First-principles data

## hexagonal MoSeTe (P63mc, #186), S at the Se position, 1 of 8 replaced
HSE06@PBE results
calculated largest spacing between adjacent energy levels near the Fermi level: 0.933 eV
calculated occupied-unoccupied gap: 0.933 eV

## Hf2TaNbTi4O16 (Imm2)
DFT-PBE results
remark: doubtful: it includes the strain energy of another functional's geometry
formation energy per atom: -3.07 eV/atom

## tetragonal TaNbP2O10 (P4mm, #99)
MACE-MPA-0 (machine-learned potential) results
S-wave velocity of the polycrystalline material: 3.559 km s⁻¹
θD from elastic constants: 507.1 K

## orthorhombic HfTi3O8 (C222, #21), neutral O monovacancy (site 2 of 3), 36 atoms per supercell, pure elements as reference
DFT-PBEsol results
ΔEf: 5.10 eV

## L12 scandium trialuminide (Pm-3m, #221)
DFT-r2SCAN results
N(E) within ~0.2 eV of EF: 0.296 states/eV per atom
Fermi velocity averaged over the Fermi surface: 7.933 10⁵ m/s

## tetragonal Cs2NiO2 (I4/mmm, #139)
DFT (LDA) results
maximum spin magnetic moment on a single atom: 1.145 μB

## Hf2ZrTiO8 (I-4)
DFT-PBEsol results
lattice parameter along the a axis: 5.007 Å
length of lattice vector c: 10.34 Å

## tetragonal Zn4Se2TeS (I-42m, #121), (100)-oriented surface, film thickness 11.4 Å
HSE06@PBE results
valence band maximum below the vacuum level: 5.09 eV

## rhombohedral BiSbTe3 (R3m, #160)
PET-OMat-S+D3(BJ) (machine-learned potential) results
V/N: 32.9 Å^3/atom

## Pt3TeSe5 (P3m1), P substituting for Se (site 3 of 5), 20% P
r2SCAN+D3(BJ) results
remark: doubtful: the average over energy may be far from the value at the Fermi level itself, and can even change the other way
N(E) within ~0.4 eV of EF: 0.273 states/eV per atom

## rhombohedral InGaTe2 (R-3m, #166), neutral Ga antisite on the Te site, 28 atoms/cell
DFT-PBEsol results
N(E) within ~0.4 eV of EF: 0.354 states/eV per atom

## tetragonal ZrN (zirconium nitride) (I4/mmm, #139), C at the N position, 25% C-doped, under -0.75% (001) epitaxial strain
r2SCAN+rVV10 results
N(E) within ~0.4 eV of EF: 0.265 states/eV per atom

## monoclinic Pb6TeSe2S3 (C2/m, #12)
DFT (LDA) results
remark: doubtful: the gap is so narrow that the bands may be inverted
directionally averaged hole effective mass (harmonic mean): 0.099 m0

## rocksalt yttrium antimonide, (001)-oriented surface, film thickness 6.1 Å
DFT-PBEsol results
work function: 3.99 eV

## rhombohedral CuNiSeTe (R3m, #160), (11-20)-oriented surface, film thickness 7.3 Å
BLYP results
N(E) within ~0.2 eV of EF: 0.530 states/eV per atom

## LaPt2GeSi, (010)-cut slab, thickness ≈ 11 Å, indexed as {100} in the underlying tetragonal cell, Sc substituted for the outermost La
r2SCAN+SOC results
work function: 4.56 eV

## orthorhombic TiNbSi4 (F222, #22)
DFT-PBE results
lattice parameter along the a axis: 4.823 Å
b lattice parameter: 8.343 Å
length of lattice vector c: 8.621 Å

## chalcopyrite AgGaS2 (I-42d), (110) surface, 6.0 Å film
SevenNet-0 (machine-learned potential) results
surface energy per unit area: 0.35 J/m^2

## Sc4CN3 (Pm-3m)
r2SCAN+D3(BJ) results
N(E) within ~0.4 eV of EF: 0.232 states/eV per atom
G_Hill: 146.3 GPa
VRH-averaged elastic modulus E: 354.0 GPa
Γ-point frequency of the computational cell's topmost phonon branch: 552.6 1/cm
ΔE_mix vs. Fm-3m ScN and Fm-3m ScC: 27.09 meV atom⁻¹
isotropic Poisson ratio (VRH): 0.209

## wurtzite ZnO (P63mc)
r2SCANh+D4 results
calculated band-gap energy: 2.06 eV
lab value: band gap 3.3 eV (hexagonal)

## BiSb3S3Te3, neutral S vacancy (next to 2 Bi and 1 Sb) in a sheet, 20-atom cell, from the pure elements
DFT-r2SCAN results
ΔEf: 1.66 eV

## tetragonal WGeSi (I4mm, #107)
DFT-PBEsol results
second-order elastic constant C13: 103.0 GPa
second-order elastic constant C33: 456.8 GPa
second-order elastic constant C44: 177.8 GPa

## Mg3Cd2O5 (Immm), (010) surface, 8.9 Å film
HSE06@PBE results
calculated band-gap energy: 3.10 eV

## orthorhombic WHf3Se8 (Pmm2, #25), As at the Se position (site 4 of 4), 1 of 16 replaced
DFT-r2SCAN results
N(E) within ~0.4 eV of EF: 0.365 states/eV per atom

## tetragonal HfZrSe4 (I-4m2, #119), neutral Hf monovacancy, 30 atoms per supercell, pure elements as reference
WC results
remark: doubtful: it includes the strain energy of another functional's geometry
ΔEf: 6.07 eV

## CuAsS, (001)-cut slab, ≈11 Å thick, As → Bi substitution at the outermost As sites
DFT-PBE results
N(E) within ~0.2 eV of EF: 0.382 states/eV per atom

## trigonal HfNbSnS6 (P3m1, #156), Zr at the Hf position, 1 of 4 replaced
MACE-MPA-0 (machine-learned potential) results
remark: doubtful: it includes the strain energy of another functional's geometry
ΔE_sub: 0.20 eV

## orthorhombic Cs2SnBr2I4 (Imm2, #44)
PET-OMat-S (machine-learned potential) results
V/N: 46.4 Å^3/atom

## sinoite (disilicon dinitride oxide), (010)-oriented surface, film thickness 8.3 Å
DFT (LDA) results
remark: doubtful: it includes the strain energy of another functional's geometry
surface energy per unit area: 2.35 J/m^2

## monoclinic Ni5Ag2 (C2/m, #12)
DFT-PBE results
N(E) within ~0.2 eV of EF: 1.416 states/eV per atom
electron spin polarization in an energy window around EF: -73.53 %
maximum spin magnetic moment on a single atom: 0.570 μB

## PtSnMoSe6 (R3), sheet, 2 layers
HSEsol results
remark: doubtful: the cells may differ in a second way, such as a distortion that only some of them made, so their differences needn't come from the stated change
E_vac − E_CBM: 5.20 eV

## orthorhombic PtCo2Si6 (Immm, #71)
DFT-PBE results
N(E) within ~0.2 eV of EF: 0.300 states/eV per atom